DFT results

Crystal	Symmetry	Case	Theory	Remark	Result
amorphous In-Ga-Zn oxide (In:Ga:Zn = 1:1:4)	-	O atom (neighbours Zn at 1.88 Å (which has 4 O), Zn at 1.92 Å (4 O), In at 2.27 Å (6 O), Zn at 2.47 Å (4 O); 2.57 Å from the defect) at an O vacancy holding one H (charge -1; as H on metal; the missing O was bonded to 4 Zn; nearest metals Zn at 1.1 Å, Zn at 1.6 Å, Zn at 2.2 Å, Zn at 3.2 Å and Zn at 3.3 Å)	DFT (r2SCAN)	not checked against measurements; a learned potential made the glass; metals trap two of the electrons, and in HSE06 such forms are almost never as stable as charge +1; includes a lasting rearrangement of the glass; without the cell's charged background, about 0.2 eV higher per unit of positive charge; with the core hole its sign may differ	initial-state O 1s binding energy relative to the average for oxygen in the defect-free film -0.63 eV; O 1s BE shift (initial state only, same atom, defective minus pristine) -0.89 eV
zinc-blende GaP	F-43m	interstitial H, charge +1, no free-carrier scattering, 1e20 defects/cm³, 300 K, relaxation-time approximation	HSE06 (partly with r²SCAN force constants) + T-matrix and Boltzmann transport	the same calculation in r2SCAN missed its lab check on dopants that give free carriers; the defect's scattering is probably a little low; rough, as an atom is too loosely held to be harmonic	phonon frequency at 50% cumulative lattice thermal conductivity 1.7 THz; mean free path below which phonons carry 50% of the heat 180 nm